DFT results

At the r2SCAN level, orthorhombic In7Mg5Sr [Imm2, no. 44] shows a colour CIELAB (L*) of 90, a colour CIELAB (a*) of -1, a colour CIELAB (b*) of -2 and a colour CIELAB (C*) of 2. According to r2SCAN, CaMnFeC2 [I-4m2] has a colour CIELAB (L*) of 67, a colour CIELAB (a*) of 4, a colour CIELAB (b*) of 1 and a colour CIELAB (C*) of 4. At the r2SCAN level, orthorhombic CaGa6Mg2 [Immm, no. 71] shows a colour CIELAB (L*) of 83, a colour CIELAB (a*) of -1, a colour CIELAB (b*) of -2 and a colour CIELAB (C*) of 2. At the r2SCAN level, MnP-type rhodium silicide shows a colour CIELAB (L*) of 72, a colour CIELAB (a*) of 0.00, a colour CIELAB (b*) of -6 and a colour CIELAB (C*) of 6. At the r2SCAN+rVV10 level, BaAu2SiTe4 [I-42m] shows a colour CIELAB (L*) of 69, a colour CIELAB (a*) of 0.00, a colour CIELAB (b*) of 4 and a colour CIELAB (C*) of 4. At the r2SCAN level, hcp platinum [P6_3/mmc, no. 194] shows a colour CIELAB (L*) of 88, a colour CIELAB (a*) of 2, a colour CIELAB (b*) of 5 and a colour CIELAB (C*) of 6. According to r2SCAN, tetragonal AgAu12Mg3 [P4/mmm, no. 123] has a colour CIELAB (L*) of 85, a colour CIELAB (a*) of 8, a colour CIELAB (b*) of 14 and a colour CIELAB (C*) of 16. According to r2SCAN, cubic Co5CuS8 [F-43m, no. 216] has a colour CIELAB (L*) of 71, a colour CIELAB (a*) of -2, a colour CIELAB (b*) of 1 and a colour CIELAB (C*) of 2. According to r2SCAN, orthorhombic Ag2YZn5 [Immm, no. 71] has a colour CIELAB (L*) of 85, a colour CIELAB (a*) of -1, a colour CIELAB (b*) of 10 and a colour CIELAB (C*) of 10. At the r2SCAN level, tetragonal IrOPY [P4/nmm, no. 129] shows a colour CIELAB (L*) of 64, a colour CIELAB (a*) of 0.00, a colour CIELAB (b*) of -7 and a colour CIELAB (C*) of 7. According to r2SCAN, Mg2IrGa [P63/mmc] has a colour CIELAB (L*) of 77, a colour CIELAB (a*) of -5, a colour CIELAB (b*) of -2 and a colour CIELAB (C*) of 5. At the r2SCAN level, monoclinic Mo3V8 [C2/m, no. 12] shows a colour CIELAB (L*) of 81, a colour CIELAB (a*) of -1, a colour CIELAB (b*) of 3 and a colour CIELAB (C*) of 3. At the r2SCAN level, tetragonal BiGe2Rh5Y2 [P4/mbm, no. 127] shows a colour CIELAB (L*) of 75, a colour CIELAB (a*) of -2, a colour CIELAB (b*) of 3 and a colour CIELAB (C*) of 3. According to r2SCAN, tetragonal Au3In4La2Pd [P-4m2, no. 115] has a colour CIELAB (L*) of 77, a colour CIELAB (a*) of 8, a colour CIELAB (b*) of 9 and a colour CIELAB (C*) of 12. According to r2SCAN, Hf3ZnN [Cmcm] has a colour CIELAB (L*) of 75, a colour CIELAB (a*) of -2, a colour CIELAB (b*) of 5 and a colour CIELAB (C*) of 5. At the r2SCAN level, tetragonal Cu4HfY [P4/mmm, no. 123] shows a colour CIELAB (L*) of 76, a colour CIELAB (a*) of 2, a colour CIELAB (b*) of 5 and a colour CIELAB (C*) of 5. According to r2SCAN, Zr2Ag3Au2 [Cmmm] has a colour CIELAB (L*) of 81, a colour CIELAB (a*) of 1, a colour CIELAB (b*) of 3 and a colour CIELAB (C*) of 3. According to r2SCAN, tetragonal Ir2RuV3 [P4/mmm, no. 123] has a colour CIELAB (L*) of 83, a colour CIELAB (a*) of -1, a colour CIELAB (b*) of 1 and a colour CIELAB (C*) of 2. At the r2SCAN level, orthorhombic RuO2 (ruthenium dioxide) [Pbcn, no. 60] shows a colour CIELAB (L*) of 65, a colour CIELAB (a*) of 16, a colour CIELAB (b*) of 14 and a colour CIELAB (C*) of 22. At the r2SCAN level, monoclinic AlAu3 [C2/m, no. 12] shows a colour CIELAB (L*) of 83, a colour CIELAB (a*) of 4, a colour CIELAB (b*) of 3 and a colour CIELAB (C*) of 5. At the r2SCAN level, monoclinic CuGaSr2 [P2_1/m, no. 11] shows a colour CIELAB (L*) of 74, a colour CIELAB (a*) of 9, a colour CIELAB (b*) of 7 and a colour CIELAB (C*) of 12. At the r2SCAN level, rhombohedral B6Rh12Y [R-3m, no. 166] shows a colour CIELAB (L*) of 82, a colour CIELAB (a*) of 0.00, a colour CIELAB (b*) of 3 and a colour CIELAB (C*) of 3. According to r2SCAN, Hg2Cd [I4/mmm] has a colour CIELAB (L*) of 89, a colour CIELAB (a*) of 1, a colour CIELAB (b*) of 9 and a colour CIELAB (C*) of 9. According to r2SCAN, tetragonal AlGaHf4 [P4/mcc, no. 124] has a colour CIELAB (L*) of 72, a colour CIELAB (a*) of 0.00, a colour CIELAB (b*) of -5 and a colour CIELAB (C*) of 5.